Q: What does PET-OMat-S (machine-learned potential) give for a MnCoB4(110) slab [Pmm2] (9.4 Å thick film)?
A: The surface energy is 2.09 J m-2.

Task: estimate the vdW-DF-cx result for a Ti2VCN2(10-10) slab [P-3m1] (10.4 Å thick film) (remark: doubtful: it includes the strain energy of another functional's geometry).
Answer: surface energy 3.20 J m-2

Q: What does DFT (PBEsol) give for the (100) surface of LaCuOSe [P4/nmm] (8.0 Å film)?
A: The surface energy is 0.79 J m-2.

Q: What does DFT (PBEsol) give for the (11-20) surface of Ge5Si2C [P3m1] (5.6 Å film) (remark: doubtful: the cells may differ in a second way, such as a distortion that only some of them made, so their differences needn't come from the stated change)?
A: The surface energy is 0.59 J m-2.